First-principles data

Compound & Space group & Case & Functional & Remark & Surface energy σ [J m-2] \\
\hline
In$_{5}$P$_{2}$AsSb$_{2}$ (11$\bar{2}$0) & R3m, No. 160 & 4.4 Å slab & DFT-PBEsol & - & 0.40 \\
ordered Hg$_{0.5}$Zn$_{0.5}$Se (11$\bar{2}$0) & P3m1, No. 156 & 6.3 Å slab & DFT (LDA) & doubtful: it includes the strain energy of another functional's geometry & 0.32 \\
ScAuGe (scandium gold germanide) & P6$_{3}$mc, No. 186 & (11$\bar{2}$0) facet, 8.6 Å slab & rev-vdW-DF2 & doubtful: it includes the strain energy of another functional's geometry & 1.48 \\
AuCuSb & Pmm2 & (010) surface, 10.5 Å film & DFT (LDA) & doubtful: it includes the strain energy of another functional's geometry & 1.03 \\
C11b CuHf$_{2}$ (001) & - & 11.2 Å slab & SevenNet-l3i5 (machine-learned potential) & - & 1.66 \\
BaMn$_{2}$Sb$_{2}$ (barium manganese antimonide) & I4/mmm, No. 139 & (101) facet, 8.4 Å slab & DFT (LDA) & not the ground state; doubtful: it includes the strain energy of another functional's geometry & 0.48 \\
HfTi$_{2}$N$_{3}$ (hafnium titanium nitride) & I4/mmm, No. 139 & (110) facet, 4.3 Å slab & WC & doubtful: it includes the strain energy of another functional's geometry & 1.69 \\
trirutile-type Ta$_{2}$MgO$_{6}$ (001) & - & 9.2 Å slab & MACE-MPA-0 (machine-learned potential) & - & 1.67 \\